r²SCAN run on TiIrP (space group Pnma, #62) finished: maximum ρλ over the transport axes = 89.3 ×10⁻¹⁶ Ω m²
r²SCAN run on Ca3Au4Si2 (space group C2/m, #12) finished: maximum ρλ over the transport axes = 50.2 ×10⁻¹⁶ Ω m²
r²SCAN run on MnCo3Sb12 (space group R-3) finished: maximum ρλ over the transport axes = 93.5 ×10⁻¹⁶ Ω m², charge-current spin polarization P_j = -99 %
r²SCAN run on Ca2Ir4Ge3As (space group P-4m2, #115) finished: maximum ρλ over the transport axes = 43.8 ×10⁻¹⁶ Ω m²
r2SCAN+rVV10 run on Ag6BiCl12 (space group R-3, #148) finished: maximum ρλ over the transport axes = 114 ×10⁻¹⁶ Ω m², charge-current spin polarization P_j = -56 %
r²SCAN run on Ca2NiSn3 (space group Fmmm, #69) finished: maximum ρλ over the transport axes = 29.8 ×10⁻¹⁶ Ω m²
r²SCAN run on Sr2CuZn3 (space group Fmmm, #69) finished: maximum ρλ over the transport axes = 17.6 ×10⁻¹⁶ Ω m²
r²SCAN run on ZrTiNi2 (space group Amm2, #38) finished: maximum ρλ over the transport axes = 19.7 ×10⁻¹⁶ Ω m²
r²SCAN run on Fe3Al (space group P63/mmc, #194) finished: maximum ρλ over the transport axes = 18.0 ×10⁻¹⁶ Ω m², charge-current spin polarization P_j = 72 %
r²SCAN run on Mg4Pt15Zn (space group P4/mmm) finished: maximum ρλ over the transport axes = 9.13 ×10⁻¹⁶ Ω m²
r²SCAN run on ZrVMn (space group Amm2, #38) finished: maximum ρλ over the transport axes = 38.1 ×10⁻¹⁶ Ω m²
r²SCAN run on BaPt6Si4 (space group P1) finished: maximum ρλ over the transport axes = 40.2 ×10⁻¹⁶ Ω m²